Calculated properties

crystal	symmetry	system	method	result
Mg3Pt	Pm-3m	-	DFT-r2SCAN	magnetic moment 0.00 Bohr magnetons per atom
HeTi12Ge4	P-1, triclinic	without spin polarization	DFT-r2SCAN	formation energy from the elements -0.27 eV/atom
Pd5Sn	Cmmm, orthorhombic	-	DFT-r2SCAN	magnetic moment 0.00 Bohr magnetons per atom
OsIr2	Immm, orthorhombic	-	r2SCAN+rVV10	shear modulus G 275 GPa; Young's modulus 674 GPa